Computed values

compound; symmetry; case; functional; remark; ΔV per W atom vs. the undoped host [Å3]
titanium nitride; No. 225; ordered alloy with W substituting for 1 of 8 Ti atoms, neutral Ti7WN8 cell of symmetry Fm-3m; r²SCAN; good to about 1 Å³; 1.0